DFT results

LDA run on C14Cl8S2 (space group P2_1/c) finished: hole effective mass (harmonic mean over directions) = 1.752 m_e
HSE06 run on Ta2O5 (space group C2/m), ε = +2.4% along [001], all other strain components zero (remark: doubtful) finished: hole effective mass (harmonic mean over directions) = 1.278 m_e
optB88-vdW run on C10H14O4Pt (space group P-1) (remark: doubtful) finished: hole effective mass (harmonic mean over directions) = 2.365 m_e
MGGAC run on wurtzite ZnSe (space group P63mc), -0.75% uniaxial strain along [1-100] finished: hole effective mass (harmonic mean over directions) = 0.443 m_e [experiment: unstrained ZnSe (zincblende, F-43m): hole mass 0.6 m_e (300 K)]